Computed values

With a collision-limit estimate on ωB97M-V//PBE0-D3(BJ), we obtain for the gas-phase reaction Ti(vinyl)(NMe2)3 → Ti(NMe2)3 + vinyl (remark: not checked against measurements) a log10 k∞ (s⁻¹), upper bound, 200 °C of -14.3, a log10 k∞ (s⁻¹), upper bound, 300 °C of -8.6 and a log10 k∞ (s⁻¹), upper bound, 400 °C of -4.5.
With r²SCAN, we obtain for the NiAl(110)/O-terminated α-quartz SiO2(0001) coincidence interface with Ni substituted on Al sites (1 antisite/1.74 nm², 15:8 surface-cell match, twist angle 30°, strain in SiO2 of 2.9% and 0.8%) (remark: not checked against measurements; an idealized interface, with no sites tried inside the SiO2; the partner has distorted) a minimum segregation energy over all sites, relative to a substitutional site in bulk NiAl (negative if bound) of -0.30 eV.